Computed values

1. intermetallic Sc₅Co₄Sn(110) (P4/mmm, #123), 4.3 Å film: r2SCAN (remark: doubtful) workfunction 3.5 eV
2. In₂GaP₂Sb(100) (I4̄m2, #119), 8.4 Å film: r2SCAN average nearest-neighbour interatomic distance 2.502 Å, slab thickness d between the centres of the outermost atoms 7.049 Å, shortest interatomic distance d_min 2.339 Å
3. VOBr2I (C2/m): r2SCAN+D3(BJ) E_f -1.4 eV atom⁻¹
4. Mn4Al3Zn (I4/mmm): MACE-MPA-0 (machine-learned potential) V/N 13 Å³ per atom
5. Cu₂ZnIn₂SeS₄ (Cm, #8): r2SCAN+D4 (remark: doubtful: it includes the strain energy of another functional's geometry) alloy formation enthalpy from the Cm parent compounds Cu₂ZnIn₂Se₅ and Cu₂ZnIn₂S₅ 5.777 meV per atom
6. Y₈Ge₅S (I4̄, #82), V_{Y}⁰ (3-fold site), 28-atom cell: r2SCAN DOS within ~0.4 eV of EF 0.451 states/eV per atom
7. tungsten molybdenum nitride W₃MoN₄ (Pmn2₁, #31), (010) slab, 11.4 Å film: HISS (remark: doubtful: it includes the strain energy of another functional's geometry) surface formation energy 1.8 J m-2
8. TiNbCN (I41md), (110) surface, 9.2 Å film: r2SCAN average nearest-neighbour interatomic distance 2.067 Å, slab thickness d between the centres of the outermost atoms 7.774 Å, shortest interatomic distance d_min 1.995 Å
9. intermetallic NbIr, (101)-oriented film, about 9 Å thick: PBEsol a 2.841 Å, b-axis length 4.786 Å, average nearest-neighbour interatomic distance 2.687 Å, out-of-plane distance between the outermost atoms 6.783 Å
10. Mg₂Al₂S₃Te₂ (P3̄m1, #164), 2D sheet, 1 layer: HSE06+D3 calculated smallest direct gap 3.886 eV
11. BaNbAs (P4/nmm), neutral O interstitial, 24-atom cell, from the pure elements: r2SCAN formation energy -4.1 eV
12. lanthanum vanadium nickel phosphide LaVNiP₂ (I4̄m2, #119), (100) slab, 3.8 Å film: PET-OMat-S (machine-learned potential) surface formation energy 1.2 J m-2
13. Pd₂Se₃S (P3̄m1, #164): PET-OMat-S (machine-learned potential) (remark: doubtful: it includes the strain energy of another functional's geometry) alloy formation enthalpy from the P3̄m1 parent compounds PdSe₂ and PdS₂ 3.588 meV per atom
14. iridium bismuth oxide IrBiO₄ (P1̄, #2), V_{Ir}⁰, 36-atom cell: HSE06 DOS within ~0.4 eV of EF 0.248 states/eV per atom
15. Ta4NbMo5 (P4/mmm), (101) surface, 9.4 Å film: r2SCAN+SOC (remark: doubtful: it includes the strain energy of another functional's geometry) surface formation energy 3.4 J m-2
16. intermetallic TiTa₅Pt₂ (P4̄m2, #115), Hᵢ⁰, 32-atom cell, from the pure elements: rMS-RPBEl (remark: doubtful: it includes the strain energy of another functional's geometry) formation energy 0.5 eV